{"formula": "HfZr2V2N5", "sg": "R-3m", "case": "neutral Hf-on-Zr antisite, 40-atom cell, from the pure elements", "xc": "MACE-MPA-0 (machine-learned potential)", "defect formation energy [eV]": -0.33}
{"formula": "titanium iron nitride Ti5FeN6", "sg": "C2/m", "case": "Fe_Ti[0] center (site 3 of 3), 36-atom supercell, referenced to the pure elements", "xc": "PBEsol", "remark": "not the ground state", "defect formation energy [eV]": 4.22}